| formula | case | method | remark | infrared intensity per cell for polarization perpendicular to the surface [km/mol] |
|---|---|---|---|---|
| bare Si(001)-2×1 | band of the bend of SiH bonded to Ge and two Si (2 modes per cell) at the reacting site after the step Si2H6(g) → Si2H5* + H* (at the two atoms of one dimer (bare Si and bare Ge)), in-plane cell area of 2.4 nm² | r2SCAN+rVV10 | not checked against measurements; this method's intensities are noisy on Si and Ge, and weak ones by twofold or more; the product may have lower forms | 0.0 |